Calculated properties

Formula  Symmetry  System  lab value  Theory  Remark  Result
β-Co  -  -3% strain along [001], no Poisson relaxation  unstrained Co (fcc, Fm-3m): saturation moment per atom 1.739 μB  HISS  -  net magnetization 1.76 μ_B/atom
rhombohedral Rb₃TaSeTe₃  R3m  -  -  LDA  -  ΔH_f -0.83 eV atom⁻¹
Ba2FeZnN  P4/mmm  -  -  HSE06  not the ground state; doubtful  DOS within ~0.2 eV of E_F 0.589 states/eV per atom; Voigt–Reuss–Hill shear modulus 29.52 GPa; E_Hill 75.54 GPa; C11 100.7 GPa; C12 14.63 GPa; C13 19.57 GPa
C17H10N5O8Se4  P-1  -  -  r2SCAN+D3(BJ)  -  V/N 12.0 Å³ per atom
orthorhombic CrAsSiO  Pmmn  magnetic configuration: parallel  -  r²SCAN  -  net magnetization 0.99 μ_B/atom
monoclinic Pt₃Si  -  -  -  r2SCAN+D3(BJ)-ATM  -  DOS within ~0.2 eV of E_F 0.192 states/eV per atom
rhombohedral Pt₃Ni₄  R3  -  -  PBEsol  -  lowest optical phonon frequency at Γ (imaginary shown as negative) 104.4 cm⁻¹
orthorhombic HfZr₃Mo₂Si₄  Imma  -  -  PET-OMat-S (machine-learned potential)  -  compression modulus 159 GPa
triclinic Mg₃ZnPb₂S₄Se₂  P1  +0.75% biaxial strain parallel to (001)  -  PBEsol  -  hole conductivity effective mass (directional harmonic mean) 1.121 mₑ; strain-induced change in total energy 0.369 meV atom⁻¹; mean in-plane stress σ_∥ (positive = tensile) 0.337 GPa
orthorhombic NiPt  Amm2  -  -  EAM (force field)  -  V/N 12.5 Å³ per atom
cubic SrCaY₄O₈  F4̄3m  -  -  HSE06  -  compression modulus 118 GPa
orthorhombic Ba₂CoCuN₂  Pmmm  -  -  PBEsol  -  ΔH_f -0.42 eV atom⁻¹